r²SCAN gives InNbO4 [I41/a] a crystal density of 6.537 g/cm^3, an average distance from each atom to its closest neighbor of 1.936 angstrom, a unit-cell edge length a of 5.056 angstrom, a c of 10.80 angstrom and a ⟨d⟩ from the In site to its 8 NNs of 2.285 angstrom.
rSCAN gives Al3Cd3SbAs2Se3 [#8] a reciprocal of the direction-averaged inverse hole effective mass of 0.239 mₑ.
HSEsol predicts that WNiSe4 [#13] (remark: doubtful: a missing or small moment may come from starting with too little spin, or none) has a theoretical E_g of 0.00 eV.
PET-OMat-S (machine-learned potential) gives CaRbCsCl4 [#107] ((001) in-plane biaxial strain of -1.2%) a V/N of 35.2 Å^3/atom.
r²SCAN+D3(BJ) predicts that TaBrCl [#156] (remark: doubtful: the cells may be in different spin or electronic states, so their differences needn't come from the stated change; without LO-TO splitting) has a top zone-centre optical mode of 283 cm^-1.
r²SCAN gives HfFe5 [F-43m] a wavenumber of the lowest-lying optical phonon at the Brillouin zone centre (negative if imaginary) of 163.0 cm^-1.
HSE gives SnNiPd [#129] (remark: doubtful: the cell is unstable against strain in DFT) a bulk modulus of 145 GPa.
GGA-PBEsol gives Al3CuMo4 [#156] a heat of formation of 0.13 eV/atom.
r²SCAN gives YAlF6 [Fm-3m] a V/N of 15.7 Å^3/atom.
r²SCAN predicts that AlPd2HfSr [#119] has a heat of formation of -0.61 eV/atom.
r²SCAN predicts that SnPb3O6 [#148] has a theoretical E_g of 1.14 eV.
PET-OMat-S (machine-learned potential) predicts that AlMn3V2 [#123] has a C44 of 85.29 GPa, a Voigt-Reuss-Hill Poisson ratio ν_VRH of 0.227, a longitudinal wave speed c_L in a polycrystal of 6.425 km s⁻¹, a transverse elastic wave velocity in the polycrystal of 3.818 km s⁻¹ and a Θ_D (elastic) of 546.7 K.